crystal, case, theory, remark, passivation reaction energy (negative if exothermic) exchanging atoms with rhombohedral Sb and Si (Fermi level at mid-gap of Si0.75Ge0.25) [eV]
Si dangling bond (backed by three Si) with Sb in place of the Si near the interface of SiO2 on Si0.75Ge0.25(001) strained to Si, "located in Si0.75Ge0.25, interface 2 at a distance of 0.8 Å", HSE06, one site in one model; not checked against measurements, -1.05